formula; symmetry; case; method; ΔE_sub [eV]
Ca4PdO6; R-3c; S substitutional on O, 1/24 substitution; r2SCAN; 2.8
rhombohedral diarsenic tritelluride; -; Bi substitutional on As, 1/14 substitution; PBEsol+D3(BJ); -0.2